Calculated properties

| formula | symmetry | case | theory | remark | computed band gap [eV] | experiment |
|---|---|---|---|---|---|---|
| FrRuCl2F4 | P-1 | - | r²SCAN | not the ground state | 1.29 | - |
| MgZnSi<sub>2</sub>As<sub>4</sub> | Pc | - | HSE | - | 1.83 | - |
| MoF5 | C2/c | - | r²SCAN | - | 0.46 | - |
| AlBiO3 | C2/m | - | HSE | - | 3.75 | - |
| CdZn<sub>2</sub>In<sub>2</sub>O<sub>6</sub> | R3m | - | r²SCAN | - | 0.88 | - |
| KTlPb<sub>2</sub>Cl<sub>6</sub> | R3 | - | r²SCAN | - | 3.52 | - |
| tin sesquiselenide (Sn<sub>2</sub>Se<sub>3</sub>) | C2/m | - | r²SCAN | - | 0.00 | - |
| Rb<sub>2</sub>ZrCl<sub>2</sub>I<sub>4</sub> | C2/m | +1.5% biaxial strain in (001), no Poisson relaxation | HSE | - | 2.97 | - |
| Hf<sub>2</sub>TaSn | Cmcm | - | HISS | - | 0.00 | - |
| MoPt3Cu2 | P4/mmm | - | HSE | - | 0.00 | - |
| MgTaF6 | Fm-3m | - | vdW-DF-cx | - | 0.00 | - |
| Pb<sub>3</sub>WO<sub>6</sub> | C2/m | - | GGA-PBEsol | - | 1.45 | - |
| NbPd<sub>6</sub>Zn | P4/mmm | - | HSE | - | 0.00 | - |
| K<sub>3</sub>ScCl<sub>6</sub> | R-3 | +2.4% uniaxial deformation along [0001], cell otherwise fixed | HSE | - | 5.82 | - |
| LaCu<sub>2</sub>Ga<sub>3</sub> | P6/mmm | (10-10) plane strained biaxially by +1.6% | r²SCAN | - | 0.00 | - |
| zinc blende gallium nitride | F-43m | -3% biaxial strain in (110), no Poisson relaxation | RS-DDH | - | 3.47 | unstrained GaN (zincblende, F-43m): band gap = 3.3 eV (0 K, direct) |
| V<sub>2</sub>Ru<sub>3</sub>In | P4/mmm | - | rev-vdW-DF2 | - | 0.00 | - |
| zinc blende cobalt mononitride | - | under 3 GPa pressure | rSCAN | - | 0.00 | - |
| RhAsTe | Pmn2<sub>1</sub> | - | PBEsol+DMFT | - | 0.00 | - |
| zinc-blende CdTe | F-43m | +1% biaxial strain in the (111) plane | LC-ωPBE | - | 5.92 | unstrained CdTe (zinc blende, F-43m): band gap = 1.5 eV |
| Sc<sub>3</sub>Ga<sub>2</sub>Al<sub>2</sub>N<sub>7</sub> | R-3m | - | HSE | - | 1.50 | - |
| MgAg<sub>2</sub>Zn<sub>3</sub> | P6/mmm | - | HSE | - | 0.00 | - |
| CaCdOSe | P6<sub>3</sub>mc | - | HSE | - | 2.14 | - |
| YZr<sub>2</sub>Cu | P4mm | - | MS-PBEl | - | 0.00 | - |